Simulation summary

When triclinic Ag3FeF8 (space group #1) is calculated with r2SCAN+U, the me* along c is 0.78 m₀ and the [1−10]-direction electron mass is 7.5 m₀.

When Y2CdCl8 (space group C2/m) is calculated with r2SCAN+rVV10, the electron effective mass along b is 0.88 m₀, the electron effective mass along a direction 3° from [001] is 7.3 m₀ and the mn* at 3° to the bc-plane normal is 9.8 m₀.

When orthorhombic Cs2ZnH4 (space group #62) is calculated with r2SCAN, the electron effective mass along b is 0.59 m₀, the me* along a is 0.60 m₀ and the me* along c is 0.97 m₀.

When monoclinic C7H8ClN3O4 (space group #9) is calculated with r2SCAN+rVV10, the electron m* at 4° relative to the a axis is 2.0 m₀ and the electron m* at 4° relative to the a–b plane normal is 7.6 m₀.